First-principles data

Compound, Symmetry, Case, Functional, Remark, Result
(112̄0)-oriented Sn₂Cu₂Pd surface, P6̄m2, 6.6 Å thick layer, SOGGA, doubtful: it includes the strain energy of another functional's geometry, surface energy 0.9 J/m2
CuAg₅, P4/mmm, "neutral Cu vacancy defect, supercell size: 24 atoms", GGA-PBEsol, -, density of states within about 0.4 eV of the Fermi level 0.284 states/eV per atom
NiRu₂Mo, P4/mmm, "substitutional Pd impurity at the Ni site, 1 in every 8 substituted", HISS, -, density of states within about 0.4 eV of the Fermi level 0.391 states/eV per atom
(010)-oriented CoNb surface, Pnma, 7.9 Å thick layer, MACE-MPA-0 (machine-learned potential), -, surface energy 2.2 J/m2
GaIn₂Sb₃, P2₁, "substitutional Al impurity at the Ga site, 1 in every 4 substituted", HSE, -, calculated widest gap near the Fermi level 0.435 eV; calculated gap between filled and empty levels 0.435 eV
Ni6Co5Pt, Pm, -, HSE, -, calculated band gap 0.0 eV
InAl2As3, P3m1, "neutral Al vacancy (site 4 of 4), 36-atom cell", HSE, doubtful, calculated widest gap near the Fermi level 0.425 eV; net spin moment of the cell 1 μB
SrPt6Ga4, P-6m2, "Hg substituting for Ga (9-fold site), 1 in 12", HSE, doubtful: it includes the strain energy of another functional's geometry, substitution energy 2.7 eV
tetragonal YC₂, I4/mmm, "substitutional N impurity at the C site, 1 in every 16 substituted", r2SCAN+rVV10, -, substitution energy -1.1 eV
SnMgSb₂, I4̄2d, "substitutional In impurity at the Mg site, 1 in every 10 substituted", r²SCAN, -, calculated widest gap near the Fermi level 0.577 eV; calculated gap between filled and empty levels 0.000 eV
Ga₂In₅As₇, I4̄m2, "neutral As vacancy defect (site 2 of 4), 28 atoms per supercell, pure elements as reference", GGA-PBEsol, -, defect formation energy 2.3 eV
HfZr5N5, C2/m, "(100) surface, 4.8 Å film", r2SCAN+SOC, -, density of states within about 0.2 eV of the Fermi level 0.527 states/eV per atom